Calculated properties

1. AgInC4N4 [P-43m, no. 215], at 3 GPa: PET-OMAD-S (machine-learned potential) volume 23.6 Å³/atom
2. Ag10InSn [C2/m], +1.5% biaxial strain in the (001) plane: TM (remark: doubtful) density of states within about 0.4 eV of the Fermi level 0.271 states/eV per atom
3. half-Heusler ScPtSb: PET-OMAD-S (machine-learned potential) bulk modulus 110 GPa
4. TaWV2C4 [P3m1, no. 156]: r²SCAN density of states within about 0.2 eV of the Fermi level 0.760 states/eV per atom
5. FrNa2AsS4 [I-42m, no. 121]: r²SCAN lattice constant a 7.238 Å, lattice constant c 8.912 Å, density 3.358 g/cm³, mean distance to the nearest neighbour 2.516 Å, shortest distance from Na to its first shell of neighbours 2.850 Å, longest distance from Na to its first shell of neighbours 2.850 Å
6. RbSiH2 [C2]: DFT-LDA mean electron mass 0.47 m_e
7. Ca2AuGa3 [Cm, no. 8], -2.4% uniaxial strain along [001]: SG4 volume 20.4 Å³/atom
8. RuAl [R-3m]: PBEsol+DMFT largest lasting moment of a d shell in the paramagnet 0.126 μB, largest instantaneous moment of a d shell 1.410 μB, mass enhancement of the quasiparticles 1.203